crystal & symmetry & system & theory & net moment [μB/atom] \\
\hline
FeAl & Pm-3m & (110) surface, 4.0 Å film & GGA-PBE & 1.09 \\
Pt2V & - & (001) film, about 13 Å thick, with Ni for the outermost Pt & rev-vdW-DF2 & 0.08 \\